First-principles data

Crystal; System; Theory; Shortest bond length between an Ge atom of the adsorbate and an Pt atom of the surface [Å]
GeH4 adsorption complex on clean Pt(111); coverage 0.94 per nm², reacted: split into GeH (on Pt) and 3 × H (on Pt), 3 Ge-H bonds opened; RPBE; 2.41